Calculated properties

Calculations on FeKP (space group P4/nmm) with r²SCAN+rVV10 yield a number of electrons in occupied 3p states per K atom of 6.0, an occupied K 3p band centre relative to E_F of -15.44 eV, a number of electrons in occupied 3d states per Fe atom of 6.7, an occupied Fe 3d band centre relative to E_F of -3.16 eV, a number of electrons in occupied 3p states per P atom of 4.2 and an occupied P 3p band centre relative to E_F of -3.64 eV.
Calculations on Ga3Ge2In3Zn (space group P-62m) with DFT-r2SCAN yield a number of electrons in occupied 3d states per Zn atom of 9.9, an occupied Zn 3d band centre relative to E_F of -7.81 eV, a number of electrons in occupied 5s states per In atom of 1.3, an occupied In 5s band centre relative to E_F of -4.37 eV, a number of electrons in occupied 5p states per In atom of 1.6 and an occupied In 5p band centre relative to E_F of -4.37 eV.
With DFT-r2SCAN, we obtain for As3Ni2Zr2 (space group C2/m) a number of electrons in occupied 4p states per As atom of 3.8 and an occupied As 4p band centre relative to E_F of -4.14 eV.
Calculations on MnS4TiZn (space group Imma) with DFT-r2SCAN yield a number of electrons in occupied 3d states per Zn atom of 10, an occupied Zn 3d band centre relative to E_F of -7.40 eV, a number of electrons in occupied 3d states per Mn atom of 5.3, an occupied Mn 3d band centre relative to E_F of -3.21 eV, a number of electrons in occupied 3d states per Ti atom of 2.6 and an occupied Ti 3d band centre relative to E_F of -3.47 eV.
With DFT-r2SCAN, we obtain for GaRhZr6 (space group R-3) a number of electrons in occupied 4d states per Zr atom of 3.1, an occupied Zr 4d band centre relative to E_F of -1.51 eV, a number of electrons in occupied 4d states per Rh atom of 8.2, an occupied Rh 4d band centre relative to E_F of -2.74 eV, a number of electrons in occupied 4s states per Ga atom of 1.2 and an occupied Ga 4s band centre relative to E_F of -6.70 eV.
Calculations on Ca4SiSb (space group P4/mmm) with DFT-r2SCAN yield a number of electrons in occupied 3p states per Si atom of 4.5, an occupied Si 3p band centre relative to E_F of -1.88 eV, a number of electrons in occupied 5s states per Sb atom of 1.8, an occupied Sb 5s band centre relative to E_F of -9.86 eV, a number of electrons in occupied 5p states per Sb atom of 5.0 and an occupied Sb 5p band centre relative to E_F of -3.01 eV.
Calculations on Mg2HfTi (space group R3m) with DFT-r2SCAN yield a number of electrons in occupied 5d states per Hf atom of 3.3, an occupied Hf 5d band centre relative to E_F of -1.77 eV, a number of electrons in occupied 3d states per Ti atom of 2.9 and an occupied Ti 3d band centre relative to E_F of -1.30 eV.
Calculations on K2AlF5·H2O (space group Cmcm) with DFT-r2SCAN yield a number of electrons in occupied 3p states per K atom of 6.0, a potassium 3p band centre (filled states only, valence band top at zero) of -10.01 eV, a number of electrons in occupied 3p states per Al atom of 0.5, an aluminum 3p band centre (filled states only, valence band top at zero) of -3.82 eV, a number of electrons in occupied 2p states per O atom of 5.1 and an oxygen 2p band centre (filled states only, valence band top at zero) of -2.10 eV.
Calculations on NbSeSCl2 (space group P-1) with r²SCAN+rVV10 yield a number of electrons in occupied 4d states per Nb atom of 3.9, a number of electrons in occupied 4p states per Se atom of 4.0, a selenium 4p band centre (filled states only, valence band top at zero) of -3.56 eV, a number of electrons in occupied 3p states per S atom of 4.1, a sulfur 3p band centre (filled states only, valence band top at zero) of -3.95 eV and a number of electrons in occupied 3p states per Cl atom of 5.4.
With r²SCAN+rVV10, we obtain for LiSe6Tl3U2 (space group C2/m) a number of electrons in occupied 4p states per Se atom of 4.5 and an occupied Se 4p band centre relative to E_F of -2.79 eV.
Calculations on Co4MoNi15 (space group P4/mmm) with DFT-r2SCAN yield a number of electrons in occupied 4d states per Mo atom of 5.4, an occupied Mo 4d band centre relative to E_F of -3.74 eV, a number of electrons in occupied 3d states per Co atom of 7.7, an occupied Co 3d band centre relative to E_F of -3.17 eV, a number of electrons in occupied 3d states per Ni atom of 8.8 and an occupied Ni 3d band centre relative to E_F of -2.44 eV.
With DFT-r2SCAN, we obtain for OTi3 (space group P312) a number of electrons in occupied 3d states per Ti atom of 2.8, an occupied Ti 3d band centre relative to E_F of -1.48 eV, a number of electrons in occupied 2p states per O atom of 4.9 and an occupied O 2p band centre relative to E_F of -7.43 eV.